Simulation summary

Task: estimate the PET-OMat-S (machine-learned potential) result for Sr2CoWS6 (space group Fm-3m, No. 225).
Answer: lowest optical phonon frequency at Γ (imaginary shown as negative) -136.1 1/cm

Task: estimate the GGA-PBEsol result for Ti2NBr (space group P-6m2, No. 187) (biaxially strained by +1% in the (0001) plane).
Answer: lowest optical phonon frequency at Γ (imaginary shown as negative) 162.6 1/cm